According to DD-PBE0 on HSE06 geometries, the As_Ga–V_Ga pair in zinc-blende GaAs (net charge -2, electron spin 1/2, roughly Cs local symmetry) has a total spin-up minus spin-down population of the As atoms of 0.81 electrons and a total spin-up minus spin-down population of the Ga atoms of 0.19 electrons.